DFT results

According to r²SCAN ΔSCF on r²SCAN+rVV10 geometries, an Al atom (in C4H13AlN; bonded to 2 H and N, and to 2 O of the surface) of the adsorbed product of the step O-H* + AlH3(NEtMe2) → O-AlH2(NEtMe2)* + H2 on hydroxylated α-Al2O3(0001) slab carrying 15.3 bridging OH groups per square nanometer of surface (coverage = 0.73/nm2) (remark: its lab check passed, but had no case like this; its calibration, in a metal, may not carry over; the product may have lower forms) has an Al 2p3/2 BE (vs. E_vac of the adsorbate-free surface, one-point calibration to experiment) of 77.34 eV. At the r²SCAN ΔSCF on r²SCAN+rVV10 geometries level, a surface Al atom (bonded to 3 N, and to F of the adsorbate; 4.4 Å below the adsorbate-free surface's top heavy atom) beside reacted CF2 (split into C (on Al and N) and 2 × F (on Al)) on AlN(0001) with 75% F coverage relative to the top-layer Al sites (coverage = 1.00/nm2) (remark: its lab check passed, but had no case like this; the slab has an unscreened polarization field; the slab's own field lowers the top's lines by roughly 0.55 eV against the substrate's; its calibration, in a metal, may not carry over; other products may be lower) shows an Al 2p3/2 BE (vs. E_vac of the adsorbate-free surface, one-point calibration to experiment) of 80.76 eV. At the r²SCAN ΔSCF on r²SCAN+rVV10 geometries level, a surface Al atom (bonded to 8 Al, and to O of the adsorbate; 0.3 Å above the adsorbate-free surface's top heavy atom; one of 2 alike) beside the adsorbed product of the step Cu(acac)2 → Cu(acac)* + acac* on pristine Al(111) (coverage = 0.91/nm2) (remark: its lab check passed, but had no case like this; the product may have lower forms) shows an Al 2p3/2 core-level binding energy relative to EF (calibrated against one experimental peak) of 73.15 eV, a ΔBE(Al 2p3/2) vs. the substrate peak of 0.50 eV, an initial-state contribution to the Al 2p3/2 core-level shift relative to the substrate peak of 0.37 eV and a ΔBE_final(Al 2p3/2) vs. substrate peak of 0.13 eV.